- HBr adsorbed on α-cristobalite SiO2(101) with 2.4 OSiMe3 and 2.4 OH per nm², coverage 0.61 per nm², intact: ωB97M-V//r2SCAN+rVV10 (remark: not checked against measurements; one of several forms of this termination) E<sub>ad</sub> (negative values indicate attraction to the surface) -0.42 eV